Computed values

compound	symmetry	method	result	experiment
tetragonal Li$_{8}$Al	I4/mmm, No. 139	DFT-r2SCAN	density 0.80 g/cm³; energy above competing phases 27 meV/atom; cohesive energy 1.83 eV/atom; states at Fermi level 0.44 per eV per atom	-
B2 HfIr	-	DFT-PBEsol	formation energy -0.83 eV/atom	HfIr (phase not stated): formation enthalpy = -196.1 kJ/mol, or -1.016 eV/atom (crystal structure not reported)